Calculated properties

At the MS2 level, Pd2InBi (Pmn21) (on the lattice of Pd2InSb) shows an average DOS within approximately ±0.2 eV of the Fermi level of 0.287 states/eV per atom.